Simulation summary

crystal  case  method  remark  C_Q(¹⁷O) [MHz]
amorphous InGaZnO$_{4}$ with a low mass density of 4.75 g cm⁻³  O atom (bonded to 1 Ga and 2 Zn; 3.63 Å from the defect) at an O vacancy (charge +2; the missing O was bonded to 2 In and 1 Zn; nearest metals In at 2.5 Å, Zn at 2.6 Å, In at 2.7 Å, Ga at 3.3 Å and Ga at 3.6 Å)  LAK on r2SCAN geometries  such values missed their lab check; a learned potential made the glass; the structure isn't a minimum in HSE06; includes a lasting rearrangement of the glass  3.56